First-principles data

hexagonal Na3Bi in P63/mmc, (0001) surface, 19.2 Å film
functional: DFT (r2SCAN)
surface energy: 0.28 J/m2